Simulation summary

Within DFT-HSE06, AlInS3 (No. 12) is found to have a net moment of 0.0 μB per atom.

Within r²SCAN+rVV10, BiLaPbO6 (No. 149) is found to have a net moment of 0.0 μB per atom.

rhombohedral In2ZnS4 (No. 160) was studied in r²SCAN+rVV10, where its net moment equals 0.0 μB per atom.

Cs2I2O3 (No. 160) was studied in r²SCAN+rVV10, where its net moment equals 0.0 μB per atom.